Simulation summary

r2SCAN gives Ti3W (Immm) a density of states within about 0.2 eV of the Fermi energy of 1.246 states/eV per atom, an average Fermi velocity of 2.760 10⁵ m/s, an isotropically averaged Drude plasma energy of 4.327 eV and a direction-averaged ρλ of 8.914 10⁻¹⁶ Ω m².

LDA predicts that Al2AsBi (I-42d, tetragonal) has a theoretical energy gap of 0.96 eV.

PET-OMat-S (machine-learned potential) gives Nb3TaCN (Cm, monoclinic) (remark: without LO-TO splitting) a highest Γ-point phonon frequency of 631 cm^-1.

HSE03 gives Na2KP (Pmmn, orthorhombic) an isotropic shear modulus μ (Hill approximation) of 10.91 GPa, an isotropic Young's modulus in the Voigt–Reuss–Hill (VRH) scheme of 27.12 GPa, a VRH Poisson's ratio of 0.243, a polycrystalline P-wave velocity of 4.334 km s⁻¹, a transverse acoustic velocity vT in polycrystalline form of 2.526 km s⁻¹ and a Debye temperature from elastic wave velocities of 274.1 K.

HSE06+D3(BJ) gives TaSe2 (R-3m, rhombohedral) a lowest zone-centre optic mode frequency (negative when imaginary) of 159.5 cm^-1.

PBEsol gives Pd3Mo (R-3m, rhombohedral) a lowest zone-centre optic mode frequency (negative when imaginary) of 74.48 cm^-1.

MACE-MPA-0 (machine-learned potential) gives Zn4Au4Y2CaSr (C2/m, monoclinic) (+2.4% biaxial strain in (001), no Poisson relaxation) an energy relative to the unstrained structure of 9.213 meV per atom and a mean in-plane normal stress in the tension-positive convention of 2.560 GPa.

PBEsol predicts that RuVSi (I4mm, tetragonal) has a density of states within about 0.2 eV of the Fermi energy of 0.590 states/eV per atom, an average Fermi velocity of 3.607 10⁵ m/s, an isotropic shear modulus μ (Hill approximation) of 115.3 GPa, an isotropic Young's modulus in the Voigt–Reuss–Hill (VRH) scheme of 298.8 GPa, an elastic modulus C11 of 417.1 GPa and an elastic modulus C12 of 135.5 GPa.